First-principles data

At the DFT-r2SCAN level, monoclinic Ta$_6$NbMo$_2$ in C2/m shows a density of states at the Fermi level of 0.97 per eV per atom.

According to DFT-r2SCAN, monoclinic Tl$_2$Ba$_2$AgO$_6$ in C2/m has a density of states at the Fermi level of 0.13 per eV per atom.

According to r²SCAN+U, orthorhombic CuZnRhO$_4$ in Imma has a density of states at the Fermi level of 0.29 per eV per atom.

At the DFT-r2SCAN level, tetragonal BaNi$_4$In$_6$ in I$\bar{4}$2m shows a density of states at the Fermi level of 0.44 per eV per atom.

According to DFT-r2SCAN, tetragonal PtAu$_8$ in I4/mmm has a density of states at the Fermi level of 0.26 per eV per atom.

At the DFT-r2SCAN level, Y3NiSe2 in Immm shows a density of states at the Fermi level of 0.47 per eV per atom.

According to DFT-r2SCAN, MnPt5Zn4 in P4/mmm has a density of states at the Fermi level of 0.23 per eV per atom.

At the DFT-r2SCAN level, trigonal Ag$_7$Au$_3$Sb in P3m1 shows a density of states at the Fermi level of 0.29 per eV per atom.

At the r²SCAN+rVV10 level, orthorhombic KGdAuSe$_3$ in Cmcm shows a density of states at the Fermi level of 0.60 per eV per atom.

According to DFT-r2SCAN, cubic NbNi$_2$Zn in Fm$\bar{3}$m has a density of states at the Fermi level of 0.96 per eV per atom.

At the DFT-r2SCAN level, monoclinic La$_8$RuRhPt$_2$ in P2/m shows a density of states at the Fermi level of 0.78 per eV per atom.

According to r²SCAN+rVV10, monoclinic Sr$_2$RhIr in Cm has a density of states at the Fermi level of 0.78 per eV per atom.

According to DFT-r2SCAN, Ca2PdAg3 in Cm has a density of states at the Fermi level of 0.34 per eV per atom.

According to r²SCAN+rVV10, orthorhombic BaPdScSe$_3$ in Pnma has a density of states at the Fermi level of 0.30 per eV per atom.

At the DFT-r2SCAN level, tetragonal Zr$_5$Ru$_4$Ga in P4/mmm shows a density of states at the Fermi level of 0.47 per eV per atom.

According to DFT-r2SCAN, hexagonal La$_2$PdCuSi$_2$ in P$\bar{6}$m2 has a density of states at the Fermi level of 0.30 per eV per atom.

At the DFT-r2SCAN level, rhombohedral Au$_3$Sb$_2$ in R$\bar{3}$m shows a density of states at the Fermi level of 0.42 per eV per atom.

At the DFT-r2SCAN level, La2PtCuSi4 in Amm2 shows a density of states at the Fermi level of 0.24 per eV per atom.

At the DFT-r2SCAN level, monoclinic SrNi$_3$Sn$_2$ in C2/m shows a density of states at the Fermi level of 0.61 per eV per atom.

At the DFT-r2SCAN level, tetragonal TiNbFe$_2$ in P4/mmm shows a density of states at the Fermi level of 0.82 per eV per atom.

At the DFT-r2SCAN level, monoclinic Ca$_6$Rh$_2$N in P2$_1$/c shows a density of states at the Fermi level of 0.40 per eV per atom.

At the DFT-r2SCAN level, tetragonal NiPt$_2$Zn$_3$ in P4/mmm shows a density of states at the Fermi level of 0.24 per eV per atom.

According to DFT-r2SCAN, Ti5NbRh4 in P4/mmm has a density of states at the Fermi level of 0.95 per eV per atom.

At the r²SCAN+rVV10 level, trigonal EuMg$_5$Bi$_2$Sb$_2$ in P$\bar{3}$m1 shows a density of states at the Fermi level of 0.056 per eV per atom.